Computed values

Formula, Case, Functional, Remark, "log10 relative uptake rate (bare Si vs. HfO2, 400 °C, lower limit)", "log10 relative uptake rate (bare Si vs. HfO2, 500 °C, lower limit)", "log10 relative uptake rate (bare Si vs. HfO2, 600 °C, lower limit)", "log10 uptake rate ratio (bare Si/HfO2, 400 °C, upper bound)", "log10 uptake rate ratio (bare Si/HfO2, 500 °C, upper bound)", "log10 uptake rate ratio (bare Si/HfO2, 600 °C, upper bound)"
clean silicon (100) with p(2×2) buckled dimers versus amorphous HfO2 with OH groups at a density of 6.7 nm⁻², "initial uptake of SiH3Cl with no inhibitor, precursor gas at 10 Pa", transition-state theory on optB88-vdW//r²SCAN+rVV10 (no better than guessing on published processes), "r2SCAN+rVV10 missed its lab check on sticking probabilities; first steps on ideal surfaces, not a film's selectivity; one patch of a glass that a learned potential made; the limits are for a further step that takes 1 s or no time; this approach missed its lab check on selectivity; uptake on HfO2 may be too low", -0.6, -0.5, -1.1, 4.6, 4.2, 3.0